Simulation summary

| compound | space group | case | theory | remark | result | measured |
|---|---|---|---|---|---|---|
| tetragonal Ag2CuFeO8Sb2 | P-4 | - | PET-OMat-S (machine-learned potential) | doubtful: it relaxed to a cell whose proportions differ from the given one's by over 8% | modulus of rigidity (Hill average) 11.00 GPa; Young's modulus (Voigt–Reuss–Hill average) 30.41 GPa; C11 107.2 GPa; C12 69.82 GPa; C13 38.71 GPa; C33 28.81 GPa | - |
| Ba2Au3Al4As | P-4m2 | - | PET-MAD-S 1.6 (machine-learned potential) | - | volume 22.7 Å³/atom | - |
| hexagonal AlMn3 | P6_3/mmc | - | LDA | not the ground state; doubtful | volume 10.8 Å³/atom | - |
| tetragonal BiMgTa | P4/nmm | on the lattice of MgHfBi | HSE06 | - | computed bandgap energy 0.00 eV | - |
| Na2TlPO4 | I-42m | - | BLYP | - | computed bandgap energy 3.57 eV | - |
| hexagonal Br3CoK | P6_3/mmc | no spin | r²SCAN | - | mean density of states in a window of roughly ±0.2 eV centred on E_F 1.067 states/eV per atom; relative energy (reference: run with ferromagnetic initial moments) 1178 meV per Co atom | - |
| rhombohedral AgIn3Ni8 | R3m | +0.5% biaxial strain in the (10-10) plane | r²SCAN | - | mean density of states in a window of roughly ±0.4 eV centred on E_F 1.045 states/eV per atom; elastic strain energy 0.355 meV per atom; average in-plane normal stress (+ tensile, − compressive) 0.939 GPa | - |
| Hf3TiN2 | Amm2 | - | r²SCAN | - | volume 14.5 Å³/atom | - |
| monoclinic Br4P3SbZn4 | Cm | - | GAM | - | orientationally averaged effective hole mass (harmonic average) 0.403 m₀ | - |
| tetragonal GaLiS2 | I-42d | - | PET-OMat-S+D3(BJ) (machine-learned potential) | - | formation energy -1.14 eV atom⁻¹ | - |
| tetragonal ordered Ga0.6Al0.4As | I-4m2 | +1% biaxial strain in the (001) plane | r²SCAN | - | computed bandgap energy 1.31 eV | Ga0.6Al0.4As (alloy, F-43m): band gap 1.92 eV (film, 296 K, band-edge photoluminescence peak energy, composition by AES) |
| NS3F | Pc | - | GLLB-SC | doubtful | orientationally averaged effective hole mass (harmonic average) 3.535 m₀ | - |
| PbMn2S6 | P-31m | - | r²SCAN | not the ground state | mass density 4.604 g cm⁻³; ⟨d_NN⟩ 2.374 angstrom; length of lattice vector a 6.211 angstrom; c-axis length 5.499 angstrom; mean Mn-site bond distance (CN = 6) 2.318 angstrom | - |
| In3Ga3AsN5 | Pm | - | r2SCAN+D3(BJ) | - | orientationally averaged effective hole mass (harmonic average) 0.231 m₀ | - |
| wurtz-kesterite Ag2S4SiZn | - | -1.5% uniaxial strain along [010] | PBEsol | - | volume 20.1 Å³/atom | - |
| orthorhombic Fe4Ni2PdPt | Cmmm | - | EAM (force field) | - | incompressibility 144 GPa | - |